Calculated properties

We ran GGA-PBEsol on neutral selenium on the arsenic site in a sheet of MnAsSe4 (36-atom simulation cell) and found that its average DOS within approximately ±0.4 eV of the Fermi level is 0.341 states/eV per atom, its spin polarization near E_F is 2.20 %, its net magnetic moment of the simulation cell (spin only) is 14.01 μ_B and its highest spin moment of any atom is 2.595 μ_B.
We ran OFR2 on phosphorus replacing carbon in rhombohedral HfW2C2 [R-3m] (substituted fraction x = 1/14) and found that its average DOS within approximately ±0.4 eV of the Fermi level is 0.433 states/eV per atom.
When a neutral vacancy on the copper sublattice in monoclinic FeAg2CuO4 [P2/m] (32-atom simulation cell) is calculated with GGA-PBEsol, the average DOS within approximately ±0.4 eV of the Fermi level is 0.461 states/eV per atom, the spin polarization near E_F is -46.35 %, the net magnetic moment of the simulation cell (spin only) is 6.971 μ_B and the highest spin moment of any atom is 1.608 μ_B.
When tetragonal Cu2AsO4 [I4_1/amd] is calculated with HSE, the average DOS within approximately ±0.4 eV of the Fermi level is 0.245 states/eV per atom, the spin polarization near E_F is -99.71 % and the highest spin moment of any atom is 0.406 μ_B.